DFT-r2SCAN run on intermetallic Sr2CuAu3Al4 [P-4m2] finished: reflectivity (450 nm) = 66 %, reflectivity (550 nm) = 65 %, reflectivity (633 nm) = 66 %, reflectivity (650 nm) = 66 %
DFT-r2SCAN run on rubidium calcium fluoride Rb3CaF6 [P-1] finished: nearest-neighbour spacing d(F–F) = 1.99 Å, Ca–F nearest-neighbor distance = 2.20 Å, Rb–F nearest-neighbor distance = 2.74 Å